First-principles data

crystal  space group  case  method  remark  result
splitting of the silicon model compound SiH(SiH3)2-SiH3 at the Si-Si bond by HF in water  -  no further explicit waters, etchant at 1 mol/L, direct path with no adduct  PBE0-D3(BJ)/SMD//B3LYP-D4  this method missed its lab check; the change with temperature is unreliable  log10 of the reaction rate per bond in 1/s from the Eyring equation at 80 °C with 1 M etchant -16.1
hexagonal SiC (4H, P6₃mc) with 1.3×10²¹ Mn atoms/cm³ occupying 2.78% of the Si positions  -  periodic array of neutral dopants, site beside 4 C (quasi-cubic), at the undoped r2SCAN lattice, site symmetry 3m, no spin-orbit coupling  r2SCAN meta-GGA  not checked against measurements; another form is close in energy, and other methods may prefer it; one dopant per cell can't show mixed charge states  host-band free-carrier count per dopant 0.00
amorphous indium gallium zinc oxide with an atomic ratio of In:Ga:Zn = 3:2:1  -  O atom (bonded to 3 In and 1 Zn; 1.79 Å from the defect) at interstitial H (charge +1; as a hydroxyl; nearest metals In at 2.3 Å, In at 2.5 Å, In at 2.6 Å, Zn at 2.7 Å and In at 2.8 Å)  r2SCAN meta-GGA  not checked against measurements; a learned potential made the glass; without the cell's charged background, about 0.2 eV higher per unit of positive charge; with the core hole its sign may differ  initial-state O 1s core-level binding energy shift relative to the O average in the defect-free film 0.04 eV; O 1s binding energy shift in the initial-state approximation, relative to the same atom without the defect 0.19 eV
diamond cubic Si  Fd-3m  Al on Si's site next to a vacancy of Si, in its lowest form at each charge  HSE06 hybrid DFT  -  V_rel (q = 0) -16.8 Å3; lowest (most negative or least positive) strain derivative of the formation energy among defect orientations, (001) biaxial tension, q = 0 100 meV/%; biaxial strain coefficient of the defect formation energy ((001) plane, tensile positive), highest value over all orientations, charge state 0 144 meV/%; dE_f/dε for uniaxial stress ∥ [110] (ε > 0 in tension, q = 0, min. over orientations) -19 meV/%; strain derivative of the defect formation energy for uniaxial stress along [110] (tensile strain positive), charge state 0, maximum over defect orientations 113 meV/%
F at the coherent Σ3 (112)[1-10] twin STGB of W (bcc)  -  substituting for W, 1.36 solute atoms per nm²  PBEsol + spin-orbit coupling + Landauer transport  the same calculation in r2SCAN missed its lab check on pure metals' clean boundaries; may not be converged  impurity-induced excess boundary resistance (resistance × area) 0.22 fΩ m²; area-normalized resistance 1.41 fΩ m²; average electron reflection coefficient 52.4 %; area-normalized Landauer conductance 0.3719 ×10¹⁵ S/m²
N_C + H near the 4H-SiC/SiO2 interface (polar faces)  -  3.9 Å into the 4H-SiC from interface 1, the Si face, (0001), of 4H-SiC against SiO2  HSE06 hybrid DFT  one site in one model; the passivant doesn't stay bonded at the defect; not checked against measurements  binding energy Eb referenced to an isolated H atom, positive for a bound state, with the defect charge unchanged at 0 2.33 eV; energy gain on capture of a neutral H atom from vacuum (Fermi level at the centre of the 4H-SiC gap, positive if exothermic) 0.61 eV; E_bind(H) (isolated-atom reference, exothermic positive, EF = E_CBM of 4H-SiC) 2.18 eV
Ge–Si bond cleavage in Ge(SiH3)2(OH)-SiH3 (SiGe cluster model) by OH⁻ and N(CH3)4⁺ in aqueous solution  -  3 further explicit waters, etchant at 1 mol/L, its parts already together, associative path  ωB97M-V/SMD//B3LYP-D4  this method missed its lab check; no saddle was found, so a constrained structure stands in for it  electronic energy change from the isolated reactants to transition state 2 (Ge-Si bond dissociation) 20.5 kJ mol⁻¹
zinc-blende BP  F-43m  interstitial K atom, in the growth that favours it most, with chemical potentials relative to the elements of -0.54 eV for K  r2SCAN with HSE06 band edges  a lower state may be missing; the defect may not keep this charge in a larger cell; not converged with the cell's size; not checked against measurements  defect formation energy at the valence band maximum (q = -1) 14.58 eV
isolated Cu adatom at the A step of stepped Ti(0001) (square microfacet)  -  -  DFT (PBEsol)  the same calculation in r2SCAN+rVV10 missed its lab check on barriers  hop barrier on the terrace at the top of the step 0.055 eV; step-descent barrier by hopping, from the upper step edge 0.784 eV; Ehrlich–Schwoebel barrier for hopping (step-descent saddle energy minus terrace saddle energy) 0.835 eV; Ea for step descent by exchange (initial state at the upper step edge) 0.294 eV; ESB for descent by exchange (descent transition state relative to terrace transition state) 0.346 eV
PtSi  Pnma  cleavage fracture on (001) planes, MnP-type structure, axes b < a < c, cut between atomic planes 0.98 Å apart, with Si outermost on both sides  r2SCAN meta-GGA  in r2SCAN the structure is unstable, or nearly so, even before it's strained  surface broken bond density Db 39.5 per nm²
hydroxylated monoclinic HfO2(-111), with 2.3 terminal OH and 2.3 bridging OH per nm²  -  N atom (in C10H31N5Ta; bonded to H, 2 C and Ta; donating an H bond to O) of reacted Ta(NMe2)5 (turned into C10H31N5Ta (with H from the slab, on Hf and O)), coverage 0.76 per nm²  HSE06 ΔSCF on r2SCAN+rVV10 geometries  not checked against measurements; other products may be lower  N 1s BE shift, ref. N bonded to 2 C and Ta in gaseous Ta(NMe2)5, averaged over 5 such atoms 1.74 eV
Mg in fcc Al at the Σ = 11 symmetric tilt boundary, GB plane (332), rotation axis [1-10]  -  one solute atom per 1.12 nm²  DFT (PBEsol)  only its sign in r2SCAN was checked against measurements  Rice-Wang change in work of separation per solute atom, solute left in its as-cleaved position (negative if embrittling) -0.05 eV